When the (0 1 0) surface of ZnCd5O6 (C2/m) (film 14.7 angstroms in thickness) is calculated with HISS, the calculated smallest direct gap is 1.505 eV.